Computed values

compound & case & method & remark & binding energy at the deepest site in the host (free gas as zero, negative if bound, median across 5 cells) [eV] \\
\hline
SiO₂ (amorphous) & one triplet O2 molecule & rev-vdW-DF2 on r2SCAN+rVV10 geometries & not checked against measurements; a learned potential made the glass; the search can miss sites where the gas takes an electron or reacts & -0.25 \\